Calculated properties

| crystal | case | theory | remark | net GPC (Rh, 200 °C) [atoms/nm²] |
|---|---|---|---|---|
| thermal three-pulse ALD of Rh on Rh(100): Rh(MeCp)(chd) first, O3 second, H2 third | doses: 10 Pa for 2 s then 100 Pa for 10 s then 100 Pa for 10 s, with 5 s purges, chd: 1,3-cyclohexadiene | a mean-field microkinetic model on r2SCAN+rVV10//rev-vdW-DF2 (worse than guessing on published processes) | this model missed its lab check; the model has no sink for the precursor's carbon, so any that stays limits growth; saturation is unsure, as dense layers rebuild the surface; no growth of Rh; that may be false, as this functional puts deposition too far uphill; a gap in growth may be false, as a full layer can jam in the model | 0.011 |